First-principles data

[r²SCAN and HSE06] orthorhombic BaCuTe2O7 [Ama2]: k²_max (thickness-shear mode) = 0.5 %, maximum clamped-film piezoelectric constant e31,f = 0.22 C/m2, highest figure of merit for piezoelectric energy harvesting = 0.4 GPa
[r²SCAN+SOC] hexagonal YbCuSb [P63/mmc], electrons in the conduction band (remark: The undoped crystal's own electrons and holes change the coefficient by 10 μV/K or more up to 10²¹ per cm³ at 300 K, up to 10²¹ at 600 K and up to 10²¹ at 900 K, and the second set's often at heavier doping and lower temperature too. Those values hang on the overlap, and on giving electrons and holes the same relaxation time. r2SCAN can close a real gap): Seebeck coefficient S at T = 300 K and doping concentration 1e+18 cm⁻³ = -53 μV K⁻¹, Seebeck coefficient S at T = 300 K and doping concentration 1e+19 cm⁻³ = -52 μV K⁻¹, Seebeck coefficient S at T = 300 K and doping concentration 1e+20 cm⁻³ = -52 μV K⁻¹, Seebeck coefficient S at T = 300 K and doping concentration 1e+21 cm⁻³ = -42 μV K⁻¹
[r²SCAN] orthorhombic SrAg2GeS4 [I222]: static dielectric constant κ = 13
[r²SCAN+rVV10] rhombohedral InTe [R3m]: u_rms,∥c(In, 298 K) = 0.146 Å, In RMS displacement ⊥ c at 298 K = 0.132 Å, u_rms,∥c(Te, 298 K) = 0.142 Å, Te RMS displacement ⊥ c at 298 K = 0.124 Å
[r²SCAN] C14 YMg2: intrinsic resistivity at 300 K = 40 μΩ·cm
[r²SCAN+U] monoclinic LiVO2 [C2/m], at T = 300 K: lattice thermal conductivity κL of an individual 100 nm crystallite along the a axis = 10 W/mK, intragranular κ_lat along the b axis (grain size 100 nm) = 11 W/mK, c-axis lattice thermal conductivity of a single 100 nm grain = 4.8 W/mK
[GGA-PBEsol] orthorhombic Fe3Pt5 [Cmmm]: current-weighted MFP at 300 K = 5.3 nm, magnitude of the current spin polarization = 0.0 %
[r²SCAN] tetragonal Hg3BeS4 [I-42m]: mean Hg on-site force constant = 68 N/m, mean Be on-site force constant = 113 N/m, mean S on-site force constant = 128 N/m